{"compound": "(CH3)2NH adsorbed on a bare NiO(100) slab", "system": "coverage 0.73 per nm², intact", "method": "HSE06-D3//r²SCAN+rVV10", "remark": "not checked against measurements; no Hubbard U", "ΔE_ads (negative means binding) [eV]": -1.17}
{"compound": "a single F adatom on Nb(110)", "method": "transition-state theory on RPBE with r²SCAN+rVV10's prefactor", "remark": "the same calculation in r2SCAN+rVV10 missed its lab check on barriers; only a scale, as the barrier is under 3 kT", "hopping rate per path in the easiest direction at 250 °C [s⁻¹]": 2.6e+11, "hopping rate per path in the easiest direction at 400 °C [s⁻¹]": 4.8e+11}
{"compound": "the reaction SiH3Cl* → SiH2Cl* + H* on Si-terminated IrSi(011) (axes b < a < c) precovered with 2.5 CH2CHCH2 per nm²", "system": "1.57 nm² cell", "method": "optB88-vdW//rev-vdW-DF2", "remark": "the same calculation in rev-vdW-DF2 missed its lab check on clean surfaces' barriers; the layer rearranges into a higher form than its reference, and a lower one may exist; DFT didn't follow the whole path", "transition-state energy relative to the adsorbed reactant [eV]": 0.45, "reverse reaction barrier with respect to separately adsorbed products [eV]": 2.29, "apparent activation energy relative to the gas-phase reactant [eV]": 0.04, "E_TS(covered) − E_TS(clean), both relative to the gas phase [eV]": 0.42}
{"compound": "Hf atom occupying an Ni site in amorphous Ni60Nb40", "system": "mean over sites", "method": "RPBE on r²SCAN geometries", "remark": "not checked against measurements; a learned potential made the glass; only 2 sites gave a value", "substitutional defect formation energy (bulk Hf and bulk Ni reservoirs) [eV]": 0.91}
{"compound": "aluminum atom replacing selenium in a free-standing InSe monolayer", "method": "hybrid DFT (HSE06)", "remark": "a lower bound, as the guest's own compounds aren't counted; not checked against measurements", "formation energy of the neutral defect under In-rich conditions, with μ_Al referenced to fcc Al [eV]": 2.14, "formation energy of the neutral defect under Se-rich conditions, with μ_Al referenced to fcc Al [eV]": 3.43}
{"compound": "single lead atom on the (100) face of copper", "method": "RPBE", "remark": "the same calculation in r2SCAN+rVV10 missed its lab check on barriers", "activation energy for adatom hopping along the easiest direction [eV]": 0.309}
{"compound": "amorphous In-Ga oxide (In:Ga = 1:5)", "system": "O atom (bonded to 3 Ga at 1.86 to 1.97 Å), defect-free, quenched sample 8", "method": "r²SCAN with semicore states", "remark": "such values missed their lab check; a learned potential made the glass", "nuclear quadrupole coupling constant C_Q of ¹⁷O [MHz]": 5.54}
{"compound": "disilicon dinitride oxide (Si2N2O)", "system": "recoiling O atom, sinoite structure, axes c < b < a, bonded to 2 Si, 200-atom cell at 0 K, kicked along [-0.18 0.26 1], 61° from pointing at a bonded neighbour, on a line that passes 1.3 Å from the N atom 2.5 Å ahead", "method": "r²SCAN molecular dynamics", "remark": "this method missed its lab check in oxides; from the kinematics of one head-on collision with a free atom", "threshold Xe ion energy for any lasting displacement damage [eV]": 46.5, "E_min of electrons to transfer E_d (any surviving defect) [keV]": 118}